DFT results

Formula, Space group, Functional, Result
SnTaRu2, I4/mmm, r2SCAN meta-GGA, unscreened plasma energy of free electrons 3.38 eV; least unscreened plasma energy over polarisations 1.97 eV; lowest plasmon 21.20 eV; sunlight absorbed by an opaque piece 52 %; daylight through a 10 nm film 19 %; width of hyperbolic range 0.00 eV
PrZn2, Imma, r2SCAN meta-GGA, unscreened plasma energy of free electrons 3.84 eV; least unscreened plasma energy over polarisations 3.71 eV; lowest plasmon 12.53 eV; plasmonic quality −ε1/ε2 at 633 nm 0.27; sunlight absorbed by an opaque piece 40 %; daylight through a 10 nm film 30 %
RuMoNb3, Cmcm, r2SCAN meta-GGA, unscreened plasma energy of free electrons 4.78 eV; least unscreened plasma energy over polarisations 4.09 eV; lowest plasmon 10.83 eV; sunlight absorbed by an opaque piece 35 %; daylight through a 10 nm film 10 %; width of hyperbolic range 0.00 eV
TaZrS4, C2/m, r2SCAN+rVV10, unscreened plasma energy of free electrons 3.43 eV; least unscreened plasma energy over polarisations 1.09 eV; lowest plasmon 1.28 eV; width of clear window above plasmon 0.22 eV; sunlight absorbed by an opaque piece 63 %; daylight through a 10 nm film 40 %
NiCu2Au, I4/mmm, r2SCAN meta-GGA, unscreened plasma energy of free electrons 6.26 eV; plasmonic quality −ε1/ε2 at 633 nm 0.46; sunlight absorbed by an opaque piece 33 %; daylight through a 10 nm film 23 %; width of hyperbolic range 0.00 eV; mean interband ε2 from 800 to 2500 nm 28
Mn3ZnGa2, P4/mmm, r2SCAN meta-GGA, unscreened plasma energy of free electrons 4.39 eV; least unscreened plasma energy over polarisations 3.75 eV; lowest plasmon 15.52 eV; sunlight absorbed by an opaque piece 44 %; daylight through a 10 nm film 24 %; width of hyperbolic range 0.00 eV
Ir7Hf, Fm-3m, r2SCAN meta-GGA, unscreened plasma energy of free electrons 7.47 eV; lowest plasmon 13.84 eV; plasmonic quality −ε1/ε2 at 633 nm 0.43; sunlight absorbed by an opaque piece 27 %; daylight through a 10 nm film 14 %; mean interband ε2 from 800 to 2500 nm 57
CaRhPN, P4/nmm, r2SCAN meta-GGA, unscreened plasma energy of free electrons 3.22 eV; least unscreened plasma energy over polarisations 2.65 eV; lowest plasmon 17.86 eV; sunlight absorbed by an opaque piece 68 %; daylight through a 10 nm film 64 %; width of hyperbolic range 0.00 eV
ScMg4, I4/mmm, r2SCAN meta-GGA, unscreened plasma energy of free electrons 4.84 eV; least unscreened plasma energy over polarisations 4.47 eV; lowest plasmon 11.64 eV; plasmonic quality −ε1/ε2 at 633 nm 0.72; sunlight absorbed by an opaque piece 27 %; daylight through a 10 nm film 19 %
ZrTiTe4, P2/m, r2SCAN+rVV10, unscreened plasma energy of free electrons 2.28 eV; least unscreened plasma energy over polarisations 1.61 eV; lowest plasmon 17.46 eV; sunlight absorbed by an opaque piece 57 %; daylight through a 10 nm film 51 %; width of hyperbolic range 0.00 eV
In6Rh4La, I-42m, r2SCAN meta-GGA, unscreened plasma energy of free electrons 2.66 eV; least unscreened plasma energy over polarisations 2.23 eV; lowest plasmon 11.61 eV; plasmonic quality −ε1/ε2 at 633 nm 0.19; sunlight absorbed by an opaque piece 43 %; daylight through a 10 nm film 29 %
IrRhRuW, Pmmm, r2SCAN meta-GGA, unscreened plasma energy of free electrons 5.78 eV; least unscreened plasma energy over polarisations 5.56 eV; plasmonic quality −ε1/ε2 at 633 nm 0.08; sunlight absorbed by an opaque piece 32 %; daylight through a 10 nm film 8 %; width of hyperbolic range 0.00 eV
IrRh3Y2, R-3m, r2SCAN meta-GGA, unscreened plasma energy of free electrons 3.39 eV; lowest plasmon 9.97 eV; plasmonic quality −ε1/ε2 at 633 nm 0.42; sunlight absorbed by an opaque piece 33 %; daylight through a 10 nm film 17 %; width of hyperbolic range 0.00 eV
NiRhO2, R-3m, r2SCAN+U, unscreened plasma energy of free electrons 5.42 eV; least unscreened plasma energy over polarisations 2.83 eV; lowest plasmon 22.13 eV; plasmonic quality −ε1/ε2 at 633 nm 1.0; sunlight absorbed by an opaque piece 34 %; daylight through a 10 nm film 54 %
PtCo2Si4, R-3m, r2SCAN meta-GGA, unscreened plasma energy of free electrons 6.14 eV; least unscreened plasma energy over polarisations 4.32 eV; lowest plasmon 19.97 eV; plasmonic quality −ε1/ε2 at 633 nm 0.34; sunlight absorbed by an opaque piece 42 %; daylight through a 10 nm film 37 %
In4PdYb, Cmcm, r2SCAN meta-GGA, unscreened plasma energy of free electrons 4.54 eV; least unscreened plasma energy over polarisations 3.69 eV; lowest plasmon 11.87 eV; plasmonic quality −ε1/ε2 at 633 nm 0.46; sunlight absorbed by an opaque piece 31 %; daylight through a 10 nm film 18 %
IrRhYB2, I-4m2, r2SCAN meta-GGA, unscreened plasma energy of free electrons 5.02 eV; least unscreened plasma energy over polarisations 4.47 eV; lowest plasmon 10.98 eV; sunlight absorbed by an opaque piece 49 %; daylight through a 10 nm film 33 %; width of hyperbolic range 0.00 eV
In6HfMg5, Immm, r2SCAN meta-GGA, unscreened plasma energy of free electrons 5.37 eV; least unscreened plasma energy over polarisations 4.89 eV; lowest plasmon 12.01 eV; plasmonic quality −ε1/ε2 at 633 nm 0.56; sunlight absorbed by an opaque piece 27 %; daylight through a 10 nm film 15 %
Hf6NiSb2, P-62m, r2SCAN meta-GGA, unscreened plasma energy of free electrons 3.34 eV; least unscreened plasma energy over polarisations 1.39 eV; lowest plasmon 18.23 eV; plasmonic quality −ε1/ε2 at 633 nm 0.01; sunlight absorbed by an opaque piece 46 %; daylight through a 10 nm film 26 %
La3Cu2Sn4, C2/m, r2SCAN meta-GGA, unscreened plasma energy of free electrons 2.53 eV; least unscreened plasma energy over polarisations 1.65 eV; lowest plasmon 12.68 eV; sunlight absorbed by an opaque piece 50 %; daylight through a 10 nm film 30 %; width of hyperbolic range 0.00 eV
ZrTa2N, P4/nmm, r2SCAN meta-GGA, unscreened plasma energy of free electrons 4.65 eV; least unscreened plasma energy over polarisations 3.85 eV; lowest plasmon 20.27 eV; plasmonic quality −ε1/ε2 at 633 nm 0.47; sunlight absorbed by an opaque piece 38 %; daylight through a 10 nm film 29 %
Nb6MoIr, Amm2, r2SCAN meta-GGA, unscreened plasma energy of free electrons 5.66 eV; least unscreened plasma energy over polarisations 5.18 eV; lowest plasmon 13.28 eV; plasmonic quality −ε1/ε2 at 633 nm 0.32; sunlight absorbed by an opaque piece 31 %; daylight through a 10 nm film 15 %
Ga4Au5Ca2, Fmmm, r2SCAN meta-GGA, unscreened plasma energy of free electrons 4.49 eV; least unscreened plasma energy over polarisations 3.86 eV; lowest plasmon 12.01 eV; plasmonic quality −ε1/ε2 at 633 nm 0.93; sunlight absorbed by an opaque piece 31 %; daylight through a 10 nm film 34 %
MgPd4Te, Amm2, r2SCAN meta-GGA, unscreened plasma energy of free electrons 4.91 eV; least unscreened plasma energy over polarisations 4.10 eV; plasmonic quality −ε1/ε2 at 633 nm 0.18; sunlight absorbed by an opaque piece 40 %; daylight through a 10 nm film 25 %; width of hyperbolic range 0.00 eV